DFT results

compound & space group & system & method & remark & result \\
\hline
otherwise H-covered Si(001)-2×1 & - & band of the bend of SiH bonded to two Si (mixed with the bend of H bonded to two Si; the lower in wavenumber of 2 such; one mode per cell) at the reacting site after the step Cl* + H* → HCl(g) (with both atoms from the first of two neighbouring top atoms that aren't dimerised (SiH-Cl and SiH-H); each site atom also has an outer H), 2.4 nm² cell & r2SCAN+rVV10 & the product may have lower forms & harmonic frequency 477 cm-1; harmonic freq. (deuterated, H → D) 339 cm-1 \\
OH-terminated α-cristobalite SiO$_2$(101) with 4.9 single Si-OH groups per nm² & - & band of the antisymmetric Hf-Cl stretch of Cl bonded to Hf (the lower in wavenumber of 2 such; one mode per cell) at the reacting site after the step Hf-O-H* + HfCl4 → Hf-O-HfCl3* + HCl (earlier: HfCl4 binds at O-H and loses Cl as HCl, then H2O replaces the grafted group's Cl with OH, releasing HCl (three times)), 1.6 nm² cell & PBEsol & such values missed their lab check in r2SCAN+rVV10; the product may have lower forms; less sure, as it couples to atoms that were held & harmonic frequency 306 cm-1 \\
monoclinic HfO$_2$ & - & Si$_{Hf}$–W$_{Hf}$ complex, charge +2, C1 symmetry, local vibrational mode: the 2nd highest of 2, mainly a stretch of O-Si & r²SCAN & its lab check passed, but had no case like this & harmonic vibrational frequency 870 cm-1; harmonic wavenumber for ²⁸Si → ³⁰Si isotopic substitution at the Si atom of the defect 864 cm-1; harmonic frequency ω with an O atom 1.66 Å away from the defect's Si labeled as ¹⁸O instead of ¹⁶O 844 cm-1 \\
sinoite (Si$_2$N$_2$O) & - & B$_{Si}$ center, charge -1, C1 symmetry, local vibrational mode: the highest of 3, mostly of atoms other than the defect's B, in a phonon gap & RPBE at r2SCAN's lattice & its lab check passed, but had no case like this & harmonic vibrational frequency 832 cm-1 \\
monoclinic Ga$_2$O$_3$ & - & H$_{i}$ center, charge +1, Cs symmetry, local vibrational mode: the 3rd highest of 3, a bend or wag of H across its bond to O & RPBE at r2SCAN's lattice & - & harmonic vibrational frequency 1347 cm-1 \\
GaN & - & Mn$_{Ga}$–H$_{i}$ complex, charge +1, Cs symmetry, local vibrational mode: the highest of 4, mainly a stretch of N-H & PBEsol at r2SCAN's lattice & - & harmonic vibrational frequency 3238 cm-1 \\
(110)-oriented germanium with hydrogen surface termination outside the reaction site & - & band of the bend of GeH bonded to three Ge (6 modes per cell) at the reacting site after the step Si2H6(g) → Si2H5* + H* (at two bonded surface atoms (bare Ge and bare Ge)), 1.4 nm² cell & r2SCAN+rVV10 & the product may have lower forms & intensity-weighted band center in the harmonic approximation 574 cm-1; harmonic freq. (deuterated, H → D) 410 cm-1 \\
(0001)-oriented β-Si$_3$N$_4$ with 6.0 NH$_2$ and 6.0 NH surface species per nm² & - & gain peak (mostly the free N-H stretch of hydrogen-bonded NH2 bonded to Hf and Si) in the infrared difference spectrum (after less before, reacting groups only, field normal to the surface, 20 cm-1 line width) of the step N-HfCl3* + NH3 → N-HfCl2(NH2)* + HCl (earlier: HfCl4 binds at N-H and loses Cl as HCl), 1.5 nm² cell & r2SCAN+rVV10 & such values missed their lab check in r2SCAN+rVV10; the product may have lower forms & harmonic frequency 3449 cm-1 \\
2H-MoS2 & P63/mmc & interstitial H, 2H polytype, at the measured lattice, charge +1, C3v symmetry, local vibrational mode: the highest of 2, mainly a stretch of S-H & PBEsol & - & harmonic vibrational frequency 2259 cm-1 \\
alpha-Al$_2$O$_3$ & R$\bar{3}$c & H$_{i}$–O$_{i}$ complex, charge -1, C1 symmetry, local vibrational mode: the 2nd highest of 5, a bend or wag of H across its bond to O & HSE06 at r2SCAN's lattice & - & harmonic wavenumber for a supercell of 80 lattice sites with single-k-point sampling 1293 cm-1 \\
4H-SiC & P63mc & interstitial H next to interstitial H, 4H polytype, charge 0, C3v symmetry, local vibrational mode: the 2nd highest of 3, mainly a rattling of the whole H2 molecule, 2-fold degenerate & HSE06 at r2SCAN's lattice & - & harmonic vibrational frequency 1321 cm-1 \\
ZnO & - & Si$_{Zn}$ center, charge +2, C3v symmetry, local vibrational mode: the highest of 3, 2-fold degenerate & PBEsol at r2SCAN's lattice & its lab check passed, but had no case like this & harmonic vibrational frequency 806 cm-1 \\